First-principles data

compound; symmetry; system; theory; remark; result
a-In-Zn-O (cation ratio In:Zn = 1:3); -; "O atom (neighbours Zn at 1.86 Å (which has 4 O), Zn at 1.91 Å (5 O), In at 2.04 Å (5 O); H at 2.17 Å; 2.16 Å from the defect) at an O vacancy with one H 2.5 Å away (charge -1; as H on metal; the missing O was bonded to 1 In and 3 Zn; the metals nearest to the vacant site are Zn at 1.5 Å, Zn at 1.7 Å, In at 2.1 Å, Zn at 2.1 Å and Zn at 3.1 Å)"; r²SCAN ΔSCF; "not checked against measurements; a learned potential made the glass; it may ionize in a larger cell; metals trap two of the electrons, and in HSE06 such forms are almost never as stable as charge +1; without the cell's charged background, about 0.2 eV higher per unit of positive charge"; core-level O 1s binding-energy shift (relative to its element's mean in the defect-free film) -0.70 eV
a-In-Zn-O (cation ratio In:Zn = 1:5); -; O atom (of those within 4 Å) whose 1s level changes most at an O vacancy (charge 0); HSE06 ΔSCF on r²SCAN geometries; "not checked against measurements; a learned potential made the glass; some sites may ionize in a larger cell; some sites include a lasting rearrangement of the glass"; "core-level O 1s binding-energy shift (relative to its element's mean in the defect-free film, mean over 24 sites) -0.04 eV; core-level O 1s binding-energy shift (relative to its element's mean in the defect-free film, lowest of 24 sites) -0.66 eV; core-level O 1s binding-energy shift (relative to its element's mean in the defect-free film, highest of 24 sites) 0.58 eV; scatter (1σ) of the core-level O 1s binding-energy shift (over 24 sites) 0.35 eV; core-level O 1s binding-energy shift (relative to its element's mean in the defect-free film, mean over the 9 sites where it's bonded to 1 In and 3 Zn) -0.02 eV; core-level O 1s binding-energy shift (relative to its element's mean in the defect-free film, mean over the 8 sites where it's bonded to 4 Zn) 0.10 eV"
monoclinic HfO2; P21/c; Re on Hf's site, charge +3, atom: O with 1 Re at 1.84 Å and 2 Hf at 2.26 to 2.31 Å, 1.8 Å from the defect; PBEsol ΔSCF on r²SCAN geometries; such values missed their lab check; "core-level O 1s binding-energy shift (relative to the same site in the perfect crystal) 1.79 eV; core-level O 1s binding-energy shift (relative to the mean over O's sites in the perfect crystal) 1.56 eV"
a-Ga-Zn-O (cation ratio Ga:Zn = 1:5); -; "O atom (neighbours Zn at 1.84 Å (which has 4 O), Zn at 1.88 Å (4 O), Zn at 1.89 Å (4 O); 3.46 Å from the defect) at an O vacancy holding one H (charge -1; as H on metal; the missing O was bonded to 4 Zn; nearest metals Zn at 1.6 Å, Zn at 1.8 Å, Zn at 2.1 Å, Zn at 2.3 Å and Zn at 3.1 Å)"; r²SCAN ΔSCF; "not checked against measurements; a learned potential made the glass; it may ionize in a larger cell; metals trap two of the electrons, and in HSE06 such forms are almost never as stable as charge +1; without the cell's charged background, about 0.2 eV higher per unit of positive charge"; core-level O 1s binding-energy shift (relative to its element's mean in the defect-free film) -0.73 eV
amorphous HfO2 on amorphous In2O3; -; "O atom (bonded to 1 H at 1.02 Å and 3 In at 2.17 to 2.26 Å; bonded to the added H; 3.4 Å into the amorphous In2O3 from the interface) at an O vacancy with added 2 H (charge +4; 5.2 Å into the amorphous In2O3 from the interface) in a stack"; PBEsol ΔSCF on HSE06 geometries; "atoms' shifts narrowly missed their lab check; one small model of the interface; includes a wider rearrangement of the stack; an unsure alignment; the passivant doesn't stay bonded at the defect"; "core-level O 1s binding-energy shift (relative to the mean line inside the amorphous In2O3 without the defect) 1.21 eV; initial-state part of the O 1s shift (relative to the mean line inside the amorphous In2O3 without the defect) 0.64 eV; final-state (screening) part of the O 1s shift (relative to the mean line inside the amorphous In2O3 without the defect) 0.57 eV"
amorphous Ga-Zn oxide (Ga:Zn = 2:1); -; "O atom (neighbours Ga at 1.83 Å (which has 4 O), Zn at 1.89 Å (3 O), Zn at 2.06 Å (4 O); 3.32 Å from the defect) at an O vacancy (charge 0; the missing O was bonded to 2 Ga and 1 Zn; nearest metals Ga at 1.2 Å, Ga at 1.5 Å, Zn at 2.7 Å, Ga at 3.5 Å and Zn at 3.6 Å)"; LAK ΔSCF on r²SCAN geometries; "not checked against measurements; a learned potential made the glass; includes a lasting rearrangement of the glass"; core-level O 1s binding-energy shift (relative to its element's mean in the defect-free film) -0.51 eV
O(2×2)/Ru(0001) surface with hcp-site O at 1/4 ML coverage; -; "O atom (in C12H9Co2O6; bonded to C, and to Ru of the surface; O-C 1.28 Å, O-surface Ru 2.11 Å) of reacted dicobalt hexacarbonyl tert-butylacetylene (split into C12H9Co2O6 (on O and Ru) and H (on Ru)), coverage 0.57 per nm²"; PBEsol ΔSCF on r²SCAN+rVV10 geometries; "not checked against measurements; other products may be lower"; core-level O 1s binding-energy shift (relative to O bonded to C in gaseous CCTBA, after adding the adsorbate-free surface's work function) -3.52 eV
4H-SiC slab with SiO2-covered polar surfaces; -; "O atom (bonded to 2 Si at 1.63 to 1.66 Å with an angle of 164°; 3.5 Å from the defect's centre; 1.0 Å into the amorphous SiO2 from the interface at the Si face (0001) of 4H-SiC) at an O vacancy with added F (charge 0; spin moment 1 μB; 1.0 Å into the amorphous SiO2 from the interface at the Si face (0001) of 4H-SiC) in a stack"; PBEsol ΔSCF on HSE06 geometries; "atoms' shifts narrowly missed their lab check; one small model of the interface; the mean of any spin-split line"; core-level O 1s binding-energy shift (relative to the mean line inside the amorphous SiO2 without the defect) -0.50 eV
amorphous In-Ga oxide (In:Ga = 1:1); -; "O atom (neighbours Ga at 1.97 Å (which has 5 O), In at 2.08 Å (5 O), In at 2.14 Å (5 O), In at 2.33 Å (7 O); 3.69 Å from the defect) at interstitial H (charge -1; as H on metal; nearest metals Ga at 1.8 Å, In at 1.9 Å, In at 3.0 Å, In at 3.6 Å and In at 3.7 Å)"; r²SCAN ΔSCF; "not checked against measurements; a learned potential made the glass; usually not the lowest form at this charge; includes a lasting rearrangement of the glass; without the cell's charged background, about 0.2 eV higher per unit of positive charge"; core-level O 1s binding-energy shift (relative to its element's mean in the defect-free film) -0.67 eV
HfZrO4; Pc; La on Zr's site next to interstitial H, polar orthorhombic phase, Hf and Zr in alternate (001) planes, charge 0, atom: O with 1 H at 0.97 Å, 1 Zr at 2.13 Å, 1 Hf at 2.24 Å and 1 La at 2.47 Å, 1.0 Å from the defect; r²SCAN ΔSCF; such values missed their lab check; "core-level O 1s binding-energy shift (relative to the same site in the perfect crystal) 2.22 eV; core-level O 1s binding-energy shift (relative to the mean over O's sites in the perfect crystal) 2.00 eV; initial-state part of the O 1s shift (relative to the same site in the perfect crystal) 1.45 eV; final-state (screening) part of the O 1s shift (relative to the same site in the perfect crystal) 0.77 eV"
hexagonal La2O3; -; substitutional hafnium on the lanthanum site complexed with substitutional zirconium on the lanthanum site, charge +2, on the O site with 4 La at 2.37 to 2.45 Å, atom: O with 1 Hf at 2.16 Å, 1 Zr at 2.16 Å and 2 La at 2.53 Å, 2.2 Å from the defect; r²SCAN ΔSCF; such values missed their lab check; "core-level O 1s binding-energy shift (relative to the same site in the perfect crystal) 0.64 eV; core-level O 1s binding-energy shift (relative to the mean over O's sites in the perfect crystal) 0.77 eV; initial-state part of the O 1s shift (relative to the same site in the perfect crystal) 0.53 eV; final-state (screening) part of the O 1s shift (relative to the same site in the perfect crystal) 0.11 eV"
SiO2-covered Si(001) (model #3); -; "O atom (bonded to 2 Si at 1.61 Å with an angle of 140°; 3.6 Å from the defect's centre; 3.0 Å into the amorphous SiO2 from the interface) at a Si dangling bond (backed by three Si, a centre of the Pb family) with added SH (charge 0; 0.3 Å into the amorphous SiO2 from the interface) in a stack"; r²SCAN ΔSCF on HSE06 geometries; "atoms' shifts narrowly missed their lab check; one small model of the interface"; core-level O 1s binding-energy shift (relative to the mean line inside the amorphous SiO2 without the defect) -0.36 eV
a-InGaZnO (In:Ga:Zn = 2:1:3); -; "O atom (neighbours Ga at 1.92 Å (which has 4 O), In at 2.24 Å (5 O), In at 2.24 Å (6 O), In at 2.27 Å (6 O); 1.68 Å from the defect) at an O vacancy with one H 3.7 Å away (charge +1; as H on metal; the missing O was bonded to 3 In and 2 Zn; the metals nearest to the vacant site are Zn at 2.2 Å, In at 2.2 Å, In at 2.3 Å, In at 2.5 Å and Zn at 2.5 Å)"; LAK ΔSCF on r²SCAN geometries; "not checked against measurements; a learned potential made the glass; without the cell's charged background, about 0.2 eV higher per unit of positive charge"; core-level O 1s binding-energy shift (relative to its element's mean in the defect-free film) 0.14 eV
non-crystalline Al2O3 layer over a non-crystalline SiO2 underlayer; -; "O atom (bonded to 1 H at 0.96 Å, 1 Si at 1.71 Å and 1 Al at 1.83 Å; bonded to the added H; 0.4 Å into the amorphous Al2O3 from the interface) at an O vacancy with added 2 H (charge +2; 0.4 Å into the amorphous Al2O3 from the interface) in a stack"; HSE06 ΔSCF; "atoms' shifts narrowly missed their lab check; one small model of the interface; includes a wider rearrangement of the stack"; core-level O 1s binding-energy shift (relative to the same atom without the defect) 2.86 eV
a-InGaZnO (In:Ga:Zn = 5:1:3); -; "O atom (neighbours In at 2.14 Å (which has 6 O), In at 2.17 Å (5 O), In at 2.20 Å (6 O), Zn at 2.38 Å (5 O); 2.68 Å from the defect) at interstitial H (charge -1; as H on metal; nearest metals Zn at 1.7 Å, In at 1.9 Å, Zn at 2.6 Å, In at 3.2 Å and In at 3.3 Å)"; r²SCAN ΔSCF; "not checked against measurements; a learned potential made the glass; usually not the lowest form at this charge; includes a lasting rearrangement of the glass; without the cell's charged background, about 0.2 eV higher per unit of positive charge"; core-level O 1s binding-energy shift (relative to its element's mean in the defect-free film) -0.77 eV
alpha-Al2O3; R-3c; La on Al's site next to La on Al's site, charge 0, atom: O with 2 Al at 1.79 to 1.92 Å and 2 La at 2.14 to 2.39 Å, 2.1 Å from the defect; PBEsol ΔSCF on r²SCAN geometries; such values missed their lab check; core-level O 1s binding-energy shift (relative to the perfect crystal) -1.10 eV
HfO2/SiO2/strained-Si0.75Ge0.25(001) stack (Si in-plane lattice parameter); -; "O atom (bonded to 2 Si at 1.61 to 1.63 Å with an angle of 149°; 2.2 Å from the defect's centre; at the Si0.75Ge0.25/SiO2 interface at the channel's lower face) at a Si dangling bond (backed by two Ge and one O) with added Br (charge 0; 0.6 Å into the amorphous SiO2 from the Si0.75Ge0.25/SiO2 interface at the channel's lower face) in a stack"; PBEsol ΔSCF on HSE06 geometries; "atoms' shifts narrowly missed their lab check; one small model of the interface; the alloy is an ordered stand-in"; "core-level O 1s binding-energy shift (relative to the mean line inside the amorphous SiO2 on the channel's upper face without the defect) -1.08 eV; initial-state part of the O 1s shift (relative to the mean line inside the amorphous SiO2 on the channel's upper face without the defect) -0.08 eV; final-state (screening) part of the O 1s shift (relative to the mean line inside the amorphous SiO2 on the channel's upper face without the defect) -1.00 eV"
a-InGaZnO (In:Ga:Zn = 1:3:2); -; "O atom (neighbours Ga at 1.87 Å (which has 4 O), In at 2.14 Å (4 O), In at 2.15 Å (5 O); 3.89 Å from the defect) at interstitial H (charge -1; as H on metal; nearest metals In at 1.8 Å, In at 2.3 Å, Ga at 2.4 Å, Ga at 2.7 Å and Ga at 3.1 Å)"; HSE06 ΔSCF on r²SCAN geometries; "not checked against measurements; a learned potential made the glass; usually not the lowest form at this charge; includes a lasting rearrangement of the glass; without the cell's charged background, about 0.2 eV higher per unit of positive charge"; core-level O 1s binding-energy shift (relative to its element's mean in the defect-free film) -0.06 eV
β-Si3N4 (0001) surface without adsorbates; -; "O atom (in C5HF6O2; bonded to C, and to Si of the surface; one of 2 alike) of reacted hexafluoroacetylacetone (enol) (split into C5HF6O2 (on N and Si) and H (on N)), coverage 0.67 per nm²"; PBEsol ΔSCF on r²SCAN+rVV10 geometries; "not checked against measurements; the surface is metastable, as it has a lower form; other products may be lower"; core-level O 1s binding-energy shift (relative to O bonded to C in gaseous Hhfac) -1.22 eV
a-InGaZnO (In:Ga:Zn = 3:1:1); -; "O atom (of a hydroxyl; neighbours Ga at 1.88 Å (which has 4 O), Zn at 2.15 Å (5 O), In at 2.32 Å (6 O); H at 1.023 Å; 1.02 Å from the defect) at interstitial H (charge +1; as a hydroxyl; nearest metals In at 2.5 Å, Ga at 2.6 Å, Zn at 2.6 Å, In at 2.6 Å and In at 2.7 Å)"; HSE06 ΔSCF on r²SCAN geometries; "a learned potential made the glass; without the cell's charged background, about 0.2 eV higher per unit of positive charge"; core-level O 1s binding-energy shift (relative to its element's mean in the defect-free film) 1.18 eV
amorphous HfO2 between TiN(001) electrodes; -; "O atom (bonded to 2 Hf at 1.92 to 2.01 Å with an angle of 130°; 2.6 Å from the defect's centre; 4.2 Å into the amorphous HfO2 from the electrode's outer plane) at F on O's site (2.0 Å into the amorphous HfO2 from the electrode's outer plane) in a stack"; LAK ΔSCF on r²SCAN geometries; "atoms' shifts narrowly missed their lab check; one small model of the interface; the stack has a lower, rebuilt form"; core-level O 1s binding-energy shift (relative to the same atom without the defect) 0.20 eV
a-InGaZnO (In:Ga:Zn = 1:4:1); -; "O atom (neighbours Ga at 1.87 Å (which has 4 O), Zn at 1.93 Å (4 O), In at 2.23 Å (6 O); 1.43 Å from the defect) at an O vacancy (charge +2; the missing O was bonded to 2 Ga and 1 Zn; nearest metals Zn at 2.0 Å, Ga at 2.3 Å, Ga at 2.6 Å, In at 3.0 Å and Ga at 3.7 Å)"; HSE06 ΔSCF on r²SCAN geometries; "not checked against measurements; a learned potential made the glass; includes a lasting rearrangement of the glass; without the cell's charged background, about 0.2 eV higher per unit of positive charge"; core-level O 1s binding-energy shift (relative to its element's mean in the defect-free film) -0.23 eV
amorphous In-Ga-Zn oxide (In:Ga:Zn = 2:3:1); -; "O atom (of a hydroxyl; neighbours Ga at 1.88 Å (which has 4 O), In at 2.17 Å (5 O); H at 0.983 Å; 0.98 Å from the defect) at an O vacancy holding two H (charge +2; as one H on metal and a hydroxyl; the missing O was bonded to 1 In and 2 Ga; nearest metals Ga at 1.9 Å, In at 1.9 Å, Ga at 3.1 Å, Ga at 3.2 Å and Ga at 3.6 Å)"; LAK ΔSCF on r²SCAN geometries; "a learned potential made the glass; includes a lasting rearrangement of the glass; without the cell's charged background, about 0.2 eV higher per unit of positive charge"; core-level O 1s binding-energy shift (relative to its element's mean in the defect-free film) 1.61 eV
amorphous-phase Ga2O3; -; "O atom (neighbours Ga at 1.86 Å (which has 5 O), Ga at 1.88 Å (4 O), Ga at 2.01 Å (4 O); 2.1 Å from the defect) at an O vacancy (charge +2; the missing O was bonded to 3 Ga; nearest metals Ga at 1.9 Å, Ga at 2.2 Å, Ga at 2.9 Å, Ga at 3.0 Å and Ga at 3.2 Å)"; LAK ΔSCF on r²SCAN geometries; "not checked against measurements; a learned potential made the glass; includes a lasting rearrangement of the glass; without the cell's charged background, about 0.2 eV higher per unit of positive charge"; core-level O 1s binding-energy shift (relative to its element's mean in the defect-free film) 0.69 eV
MgO; -; substitutional nitrogen on the oxygen site complexed with substitutional titanium on the magnesium site, charge +1, atom: O with 1 Ti at 2.04 Å and 5 Mg at 2.12 to 2.20 Å, 2.0 Å from the defect; HSE06 ΔSCF on r²SCAN geometries; such values missed their lab check; core-level O 1s binding-energy shift (relative to the perfect crystal) 0.82 eV
amorphous SiO2 between TaN(001) electrodes with 4.0 more O per nm²; -; "added O atom (bonded to 5 Ta at 2.18 to 2.59 Å; in the electrode's outer plane) at O on N's site (in the electrode's outer plane) in a stack"; PBEsol ΔSCF on r²SCAN geometries; "atoms' shifts narrowly missed their lab check; one small model of the interface; the shift's zero is unsure by a few tenths of an eV"; "core-level O 1s binding-energy shift (relative to the mean line 3 to 5.5 Å from the metal in the amorphous SiO2 without the defect) -1.24 eV; initial-state part of the O 1s shift (relative to the mean line 3 to 5.5 Å from the metal in the amorphous SiO2 without the defect) 1.08 eV; final-state (screening) part of the O 1s shift (relative to the mean line 3 to 5.5 Å from the metal in the amorphous SiO2 without the defect) -2.32 eV"
a-InGaZnO (In:Ga:Zn = 1:2:1); -; "O atom (neighbours Ga at 1.85 Å (which has 4 O), Ga at 1.86 Å (4 O), Zn at 2.00 Å (4 O); 3.36 Å from the defect) at an O vacancy (charge +2; the missing O was bonded to 2 Ga and 1 Zn; nearest metals Zn at 2.1 Å, Ga at 2.3 Å, Ga at 2.9 Å, Ga at 3.0 Å and Zn at 3.7 Å)"; LAK ΔSCF on r²SCAN geometries; "not checked against measurements; a learned potential made the glass; without the cell's charged background, about 0.2 eV higher per unit of positive charge"; core-level O 1s binding-energy shift (relative to its element's mean in the defect-free film) 0.14 eV
amorphous SiO2/monolayer MoS2 stack; -; "O atom (bonded to 2 Si at 1.61 Å with an angle of 137°; 5.3 Å from the defect's centre; 6.5 Å into the amorphous SiO2 from the interface) at an O vacancy (charge 0; 1.8 Å into the amorphous SiO2 from the interface) in a stack"; r²SCAN ΔSCF on HSE06+D3(BJ) geometries; "atoms' shifts narrowly missed their lab check; one small model of the interface"; core-level O 1s binding-energy shift (relative to the same atom without the defect) -0.09 eV
non-crystalline HfO2 layer over a non-crystalline In3GaZn2O8 underlayer; -; "O atom (bonded to 1 Ga at 1.94 Å, 2 In at 2.20 to 2.24 Å and 1 Hf at 2.37 Å; 4.3 Å from the defect's centre; 1.1 Å into the amorphous In3GaZn2O8 from the interface) at an O vacancy (charge +2; 0.5 Å into the amorphous In3GaZn2O8 from the interface) in a stack"; HSE06 ΔSCF; "atoms' shifts narrowly missed their lab check; one small model of the interface; includes a wider rearrangement of the stack"; core-level O 1s binding-energy shift (relative to the mean line inside the amorphous In3GaZn2O8 without the defect) 0.73 eV
non-crystalline Al2O3 layer over a non-crystalline InGaZnO4 underlayer; -; "O atom (bonded to 4 Al at 1.75 to 2.23 Å; 2.5 Å from the defect's centre; 3.3 Å into the amorphous Al2O3 from the interface) at interstitial O (charge -2; 1.8 Å into the amorphous Al2O3 from the interface) in a stack"; PBEsol ΔSCF on HSE06 geometries; "atoms' shifts narrowly missed their lab check; one small model of the interface; includes a wider rearrangement of the stack; atoms move off their sites"; "core-level O 1s binding-energy shift (relative to the same atom without the defect) -0.31 eV; initial-state part of the O 1s shift (relative to the same atom without the defect) -0.55 eV; final-state (screening) part of the O 1s shift (relative to the same atom without the defect) 0.24 eV"
non-crystalline SiO2 layer over a non-crystalline InGaZnO4 underlayer; -; "O atom (bonded to 2 Ga at 1.85 to 1.86 Å and 1 In at 2.20 Å; 2.5 Å from the defect's centre; 2.4 Å into the amorphous InGaZnO4 from the interface) at an O vacancy with 2 N in place of 2 O beside it (charge +2; 1.1 Å into the amorphous InGaZnO4 from the interface) in a stack"; r²SCAN ΔSCF on HSE06 geometries; "atoms' shifts narrowly missed their lab check; one small model of the interface; includes a wider rearrangement of the stack; an unsure alignment"; core-level O 1s binding-energy shift (relative to the mean line inside the amorphous InGaZnO4 without the defect) 0.84 eV
amorphous Ta2O5 surface at a coverage of 4.7 OH per nm²; -; "O atom (in C2H6AlO; bonded to H and Al) of the adsorbed product of the step O-AlEt2* + H2O → O-AlEt(OH)* + C2H6 (earlier: AlEt3 monomer binds at O-H and loses Et as C2H6), coverage 0.79 per nm²"; HSE06 ΔSCF on r²SCAN+rVV10 geometries; "not checked against measurements; one small patch, and a learned potential made the glass; the surface is metastable, as it has a lower form; the product may have lower forms"; core-level O 1s binding-energy shift (relative to O bonded to 2 H in gaseous H2O) -4.81 eV